Computed values

At the r2SCAN molecular dynamics level, the C primary knock-on atom (PKA) in SiC in #216 (PKA bonded to 4 Si, 184-atom supercell, T = 0 K, recoil about 3° off [-1-1-1] and 3° from the direction to a bonded neighbor, impact parameter 0.1 Å with the Si atom 1.9 Å ahead) shows a peak kinetic energy of any non-PKA atom (11.9 eV recoil) of 5.6 eV, a peak kinetic energy of any non-PKA atom (14.3 eV recoil) of 7.1 eV, a peak kinetic energy of any non-PKA atom (17.2 eV recoil) of 8.9 eV, a peak kinetic energy of any non-PKA atom (20.6 eV recoil) of 11.3 eV, a peak kinetic energy of any non-PKA atom (24.8 eV recoil) of 14.0 eV and a peak kinetic energy of any non-PKA atom (29.7 eV recoil) of 17.4 eV.
At the r2SCAN molecular dynamics level, the Si primary knock-on atom (PKA) in Si in #227 (PKA coordinated by 4 Si, 144-atom supercell, 0 K, recoil direction [-0.04 -0.73 1], 35° from the direction to a bonded neighbor, impact parameter 0.6 Å with the Si atom 3.8 Å ahead) shows a peak kinetic energy of any non-PKA atom (6.91 eV recoil) of 2.7 eV, a peak kinetic energy of any non-PKA atom (8.29 eV recoil) of 2.5 eV, a peak kinetic energy of any non-PKA atom (9.95 eV recoil) of 2.6 eV, a peak kinetic energy of any non-PKA atom (11.9 eV recoil) of 3.0 eV, a peak kinetic energy of any non-PKA atom (14.3 eV recoil) of 3.5 eV and a peak kinetic energy of any non-PKA atom (17.2 eV recoil) of 3.9 eV.
According to r2SCAN molecular dynamics, the As primary knock-on atom (PKA) in GaAs in #216 (PKA coordinated by 4 Ga, 144-atom supercell, 0 K, recoil direction [0.32 -0.48 1], 26° from the direction to a bonded neighbor, impact parameter 1.1 Å with the Ga atom 2.2 Å ahead) has a peak kinetic energy of any non-PKA atom (17.2 eV recoil) of 6.9 eV.
At the r2SCAN molecular dynamics level, the N primary knock-on atom (PKA) in Si3N4 (β-Si3N4 structure, PKA off the threefold axes with 3 Si neighbors, 182-atom supercell, 0 K, recoil direction ~3° from [-1010] and 55° from the direction to a bonded neighbor, impact parameter 0.5 Å with the N atom 4.1 Å ahead) shows a peak kinetic energy of any non-PKA atom (11.9 eV recoil) of 0.7 eV, a peak kinetic energy of any non-PKA atom (14.3 eV recoil) of 0.8 eV, a peak kinetic energy of any non-PKA atom (15.7 eV recoil) of 0.8 eV and a peak kinetic energy of any non-PKA atom (17.2 eV recoil) of 0.9 eV.
At the r2SCAN molecular dynamics level, the O primary knock-on atom (PKA) in Al2O3 (corundum-type, 4-fold Al coordination, 190-atom cell, T = 0 K, launched along [-0.57 1 -0.43 -0.25] at 48° to the vector to a bonded neighbor, aimed to pass 1.1 Å from the O atom 4.5 Å ahead) shows a peak kinetic energy of any non-PKA atom (11.9 eV recoil) of 1.7 eV, a peak kinetic energy of any non-PKA atom (14.3 eV recoil) of 2.1 eV, a peak kinetic energy of any non-PKA atom (17.2 eV recoil) of 2.7 eV, a peak kinetic energy of any non-PKA atom (20.6 eV recoil) of 3.3 eV, a peak kinetic energy of any non-PKA atom (24.8 eV recoil) of 3.9 eV and a peak kinetic energy of any non-PKA atom (29.7 eV recoil) of 3.6 eV.
At the r2SCAN molecular dynamics level, a recoiling O atom in HfO2 (monoclinic baddeleyite structure, axes a < b < c, β = 99°, bonded to 3 Hf, 192-atom cell at 0 K, kicked along [0.79 -1 0.68], 33° from pointing at a bonded neighbour, on a line that passes 1.0 Å from the O atom 2.6 Å ahead) shows a peak kinetic energy of any non-PKA atom (29.7 eV recoil) of 5.2 eV.
At the r2SCAN molecular dynamics level, the Si primary knock-on atom (PKA) in ordered Si0.5Ge0.5 in #216 (PKA bonded to 4 Ge, 144-atom supercell, T = 0 K, recoil about 3° off [111] and 3° from the direction to a bonded neighbor, impact parameter 0.1 Å with the Ge atom 2.4 Å ahead) shows a peak kinetic energy of any non-PKA atom (17.2 eV recoil) of 10.4 eV.
At the r2SCAN molecular dynamics level, a recoiling C atom in C in Fd-3m (bonded to 4 C, 184-atom cell at 0 K, kicked about 3° off [100], 52° from pointing at a bonded neighbour, on a line that passes 0.2 Å from the C atom 3.5 Å ahead) shows a peak kinetic energy of any non-PKA atom (11.9 eV recoil) of 1.2 eV, a peak kinetic energy of any non-PKA atom (17.2 eV recoil) of 1.3 eV, a peak kinetic energy of any non-PKA atom (20.6 eV recoil) of 3.2 eV, a peak kinetic energy of any non-PKA atom (24.8 eV recoil) of 2.1 eV, a peak kinetic energy of any non-PKA atom (29.7 eV recoil) of 2.4 eV and a peak kinetic energy of any non-PKA atom (32.6 eV recoil) of 2.5 eV.